Calculated properties

Calculations on Mg3ZnSc8Se16 [R3m] with r²SCAN+rVV10 yield a mass per unit volume of 4.29 g/cm³, a decomposition energy ΔE_d (compound minus competing phases) of 6 meV/atom and a crystal binding energy relative to isolated atoms of 4.78 eV per atom.

With r²SCAN+rVV10, we obtain for KBa6CaBi3Te3 [R3] a mass per unit volume of 5.53 g/cm³ and a crystal binding energy relative to isolated atoms of 3.75 eV per atom.

Calculations on Ga3 Ni1 [P-3m1, trigonal] with r2SCAN meta-GGA yield a mass per unit volume of 6.97 g/cm³, a decomposition energy ΔE_d (compound minus competing phases) of 64 meV/atom, a crystal binding energy relative to isolated atoms of 3.51 eV per atom and a total DOS at the Fermi energy of 0.37 per eV per atom.

With r2SCAN meta-GGA, we obtain for Al3 As5 Cd1 Sn1 [P1, triclinic] a mass per unit volume of 4.59 g/cm³ and a crystal binding energy relative to isolated atoms of 3.39 eV per atom.

Experimentally, NbSe2 (P63/mmc) has a density of 6480 kg/m³. Calculations on 2H-NbSe2 with r²SCAN+rVV10 yield a mass per unit volume of 6.20 g/cm³, a decomposition energy ΔE_d (compound minus competing phases) of -49 meV/atom, a crystal binding energy relative to isolated atoms of 5.04 eV per atom and a total DOS at the Fermi energy of 0.34 per eV per atom.

With r²SCAN+U, we obtain for Mg6 O8 V1 Zn1 [P4/mmm, tetragonal] a mass per unit volume of 4.27 g/cm³ and a decomposition energy ΔE_d (compound minus competing phases) of 54 meV/atom.

Calculations on C3 Se6 Zr8 [P2_1/m, monoclinic] with r2SCAN meta-GGA yield a mass per unit volume of 6.53 g/cm³, a decomposition energy ΔE_d (compound minus competing phases) of 126 meV/atom, a crystal binding energy relative to isolated atoms of 6.24 eV per atom and a total DOS at the Fermi energy of 0.26 per eV per atom.

Calculations on Cd1 Pd2 Sc1 [Fm-3m, cubic] with r2SCAN meta-GGA yield a mass per unit volume of 8.92 g/cm³, a crystal binding energy relative to isolated atoms of 4.07 eV per atom and a total DOS at the Fermi energy of 0.565 per eV per atom.

Calculations on Ca4(SH)(OH)7 [P3m1] with r²SCAN+rVV10 yield a mass per unit volume of 2.19 g/cm³, a decomposition energy ΔE_d (compound minus competing phases) of 42 meV/atom and a crystal binding energy relative to isolated atoms of 4.43 eV per atom.

With r2SCAN meta-GGA, we obtain for Hf2 Te1 [P6_3/mmc, hexagonal] a mass per unit volume of 11.41 g/cm³, a decomposition energy ΔE_d (compound minus competing phases) of 85 meV/atom, a crystal binding energy relative to isolated atoms of 5.49 eV per atom and a total DOS at the Fermi energy of 0.35 per eV per atom.

Calculations on Cs1 S4 Ta2 [Pmmn, orthorhombic] with r2SCAN meta-GGA yield a mass per unit volume of 6.00 g/cm³, a decomposition energy ΔE_d (compound minus competing phases) of -32 meV/atom, a crystal binding energy relative to isolated atoms of 5.48 eV per atom and a total DOS at the Fermi energy of 0.32 per eV per atom.

With r2SCAN meta-GGA, we obtain for Ga3Al4SbAs4P2 [Imm2] a mass per unit volume of 4.15 g/cm³, a decomposition energy ΔE_d (compound minus competing phases) of 25 meV/atom and a crystal binding energy relative to isolated atoms of 3.65 eV per atom.

With r2SCAN meta-GGA, we obtain for Ir8 Tl1 W1 [I4/mmm, tetragonal] a mass per unit volume of 19.99 g/cm³, a crystal binding energy relative to isolated atoms of 6.74 eV per atom and a total DOS at the Fermi energy of 0.68 per eV per atom.

With r2SCAN meta-GGA, we obtain for ZnZr2Ti2N3 [P63/mmc] (no spin) a mass per unit volume of 6.31 g/cm³, a crystal binding energy relative to isolated atoms of 6.01 eV per atom and a total DOS at the Fermi energy of 0.435 per eV per atom.

With r2SCAN meta-GGA, we obtain for Mg3ScHf8Ti4N16 [I4/mmm] a mass per unit volume of 9.37 g/cm³, a decomposition energy ΔE_d (compound minus competing phases) of 34 meV/atom, a crystal binding energy relative to isolated atoms of 6.70 eV per atom and a total DOS at the Fermi energy of 0.21 per eV per atom.

With r2SCAN meta-GGA, we obtain for Ga1 Hf3 Os4 [Im-3m, cubic] a mass per unit volume of 17.49 g/cm³, a decomposition energy ΔE_d (compound minus competing phases) of 62 meV/atom, a crystal binding energy relative to isolated atoms of 7.37 eV per atom and a total DOS at the Fermi energy of 0.37 per eV per atom.